{"formula": "a free-standing (-111) film of 4 cation layers cut from monoclinic (P21/c) HfO2", "case": "bare", "xc": "HSE06 on r2SCAN+rVV10 geometries", "remark": "not checked against measurements; the k-mesh can miss a band edge", "bulk-referenced electron affinity (average of the two surfaces) [eV]": 2.32}
{"formula": "hydroxylated monoclinic ZrO2(-111) facet bearing 4.5 bridging OH groups per square nanometer", "case": "reaction O-H* + Ru(EtCp)(NC4H4) → O-Ru(NC4H4)* + EtCpH (Ru(EtCp)(NC4H4) = (ethylcyclopentadienyl)(pyrrolyl)ruthenium), 10 Pa gas pressure, 1.33 nm² cell", "xc": "transition-state theory on optB88-vdW//r2SCAN+rVV10", "remark": "r2SCAN+rVV10 missed its lab check on sticking probabilities; a higher saddle may lie on the way; with estimated vibrations", "log10[k(250 °C)/s⁻¹] for the adsorbed precursor state reacting": -2.6}
{"formula": "HfCl4 adsorbed on bare RuO2(110)", "case": "coverage 0.85 per nm², intact", "xc": "r2SCAN+rVV10", "remark": "this method missed its lab check; partly dissociated, with a bond stretched by over 18%; the slab's magnetism is unchecked; the slab's magnetism is probably much exaggerated", "E_ads (negative for stable adsorption) [eV]": -3.31}
{"formula": "gaseous Rh(NH2)(OAc)2", "case": "name: bis(acetato)(amido)rhodium", "xc": "r2SCAN-D4//ωB97X-D3(BJ)", "electronic energy difference (triplet minus singlet) [eV]": 0.29}